Computed values

ordered Ga₀.₃₇₅Al₀.₆₂₅P in Amm2, orthorhombic was studied in DD-PBE0, where its computed widest gap near the Fermi level equals 2.228 eV and its computed gap between filled and empty levels equals 2.228 eV. Within LDA, Sr₂PtZn₃Ge₄ in P4̄m2, tetragonal is found to have a density of states within about 0.4 eV of the Fermi level of 0.349 states/eV per atom. Within r²SCAN+SOC, a neutral missing W atom in W₂MoCrN₄ in P6̄m2, hexagonal (32-atom cell, from the pure elements) is found to have a formation energy of -0.58 eV. Mo₃RuCN in C2, monoclinic was studied in PBEsol, where its density of states within about 0.4 eV of the Fermi level equals 0.643 states/eV per atom. A neutral missing Te atom (site 5 of 6) in ordered MoS₀.₂₅Se₀.₂₅Te₁.₅ in Cm, monoclinic (24-atom cell, from the pure elements) was studied in LDA (remark: doubtful: it includes the strain energy of another functional's geometry), where its formation energy equals 2.90 eV. A neutral Al-on-Ni antisite in ScNi2Al3 in P63/mmc (48-atom cell) was studied in AM05, where its density of states within about 0.4 eV of the Fermi level equals 0.443 states/eV per atom. Sc₄Pt₂CuZn (112̄0) in R3̄m, rhombohedral (11.5 Å film) was studied in r²SCAN+SOC, where its density of states within about 0.2 eV of the Fermi level equals 0.665 states/eV per atom. Ag₄Cu₃Al (112̄0) in R3m, rhombohedral (5.6 Å film) was studied in HSE06 (remark: doubtful: it includes the strain energy of another functional's geometry), where its surface energy equals 1.00 J/m². A (010) thin film of Bi₂InSbTe₆ (about 10 Å thick (on the ordered crystal's own axes), with Ga for the outermost Sb) was studied in LDA, where its work function equals 4.45 eV. SrPdCuAsSb in P4/nmm, tetragonal was studied in PET-OMat-S (machine-learned potential), where its formation energy equals -0.62 eV per atom. Within PBEsol, Y16Sc3Al5O36 in P1 is found to have a bulk modulus of 128 GPa. Within PBEsol, Co₃CuNi in Cm, monoclinic is found to have a density of states within about 0.4 eV of the Fermi level of 1.091 states/eV per atom, a spin polarisation near the Fermi level of -66.54 %, a shear modulus (Hill average) of 102.6 GPa, a Young's modulus (Hill average) of 266.6 GPa, a highest zone-centre vibration of the computed cell of 279.4 cm⁻¹ and a largest spin moment on one atom of 1.669 μB. The (100) surface of CaSc2Pd2 in P4/mbm (11.7 Å film) was studied in HISS (remark: doubtful), where its density of states within about 0.2 eV of the Fermi level equals 0.601 states/eV per atom. A neutral missing Nb atom (site 2 of 3) in Ti₄Nb₃ in P2₁/m, monoclinic (28-atom cell, Nb-rich) was studied in r²SCAN+D3(BJ)-ATM, where its formation energy equals 2.06 eV. Sc₂Se in Pnma, orthorhombic was studied in HSE06, where its computed band gap equals 0.00 eV. Within r²SCAN, Ba2CuGa3Al4 in C222 is found to have a density of states within about 0.4 eV of the Fermi level of 0.336 states/eV per atom.